Task: estimate the r²SCAN result for VMo4 (001) [C2/m, monoclinic] (8.0 Å thick film).
Answer: average nearest-neighbor distance 2.533 angstrom, film thickness t from the outermost nuclear positions 6.903 angstrom and shortest interatomic distance d_min 2.430 angstrom